| crystal | space group | case | functional | remark | result |
|---|---|---|---|---|---|
| Mg2Rh3Si | Cmmm | neutral Si_Mg center (next to 2 Mg, 8 Rh and 4 Si), 36 atoms per supercell | TASK | - | DOS within ~0.4 eV of EF 0.182 states/eV per atom |
| Ag13In3 | Amm2 | - | r2SCAN+SOC | doubtful | DOS within ~0.4 eV of EF 0.252 states/eV per atom |
| SrMg6In6 | C2/m | neutral V_Mg center (site 3 of 3), 26 atoms per supercell | r2SCAN+rVV10 | - | DOS within ~0.4 eV of EF 0.393 states/eV per atom |
| Nb3S4 | P63/m | Fe_Nb center, doped with 16.7% iron | rSCAN | - | DOS within ~0.4 eV of EF 0.355 states/eV per atom; DOS spin polarization near EF -2.57 %; total spin magnetic moment of the cell 2.592 Bohr magnetons; largest atomic spin magnetic moment 3.046 Bohr magnetons |
| CrPd14Ga | P4/mmm | - | DFT (PBEsol) | - | DOS within ~0.4 eV of EF 1.248 states/eV per atom; DOS spin polarization near EF 16.64 %; largest atomic spin magnetic moment 2.756 Bohr magnetons |
| Ba3LaTe4 | Cmmm | - | r2SCAN meta-GGA | - | DOS within ~0.4 eV of EF 0.414 states/eV per atom |
| delafossite PdCoO2 | R-3m | Bi_Co center, doped with 25% bismuth | BLYP | - | DOS within ~0.4 eV of EF 0.598 states/eV per atom |
| Pt4CuAl7 | R3m | neutral V_Pt center (site 3 of 4), 48 atoms per supercell | BEEF-vdW | - | DOS within ~0.4 eV of EF 0.384 states/eV per atom |